Q: What does r²SCAN give for CaNb3O6 in Immm?
A: The G is 95 GPa and the E is 244 GPa.

Measurements on AgBiTe2 (phase not stated) find a density of 8.14 g/cm³ (X-ray density).
Q: What does r2SCAN+rVV10 give for silver bismuth telluride in #166?
A: The ρ is 8.18 g cm⁻³, the ΔE vs. competing phases is 13 meV/atom, the atomization energy per atom is 2.87 eV/atom and the electronic DOS g(E_F) is 0.04 per eV per atom.

Task: estimate the a photodiode's simulation (drift-diffusion, with HSE06's gap and AMSET on r2SCAN's bands) result for Er₃S₆Sc in #11.
Answer: photodiode cut-off frequency 11.92 GHz, efficiency-bandwidth product 11.30 GHz and photocurrent density at saturation 2917.9 A/cm²

Q: What does r²SCAN give for yttrium sulfide in #167?
A: The magnetic moment is 0.00 μ_B/atom.